We ran DFT (LDA) on AgGaGeSe4 [I-4] and found that its reciprocal of the direction-averaged inverse hole effective mass is 0.217 m_e. We ran BLYP on NbMo4 [P-1] and found that its density of states N(E) averaged over approximately EF ± 0.4 eV is 0.575 states/eV per atom. When VNi8 [I4/mmm] is calculated with DFT (r2SCAN), the volume per atom is 11 Å3/atom. When Hg4S2SeTe [R3m] is calculated with DFT (r2SCAN) (remark: without LO-TO splitting), the top zone-centre optical mode is 267 1/cm.